Si(100) contacted by ZrFe2
functional: r2SCAN with HSE06 band edges
remark: this method failed its lab check
Schottky barrier Φn: 0.56 eV
Schottky barrier Φp: 0.56 eV

Ge(100) contacted by Ti3Rh5
functional: r²SCAN
interfacial energy σ: 0.69 J/m^2